First-principles data

We ran SevenNet-l3i5 (machine-learned potential) on LiCaAlF6 (P-31m) and found that its energy relative to the P-31c order is 321.4 meV/atom.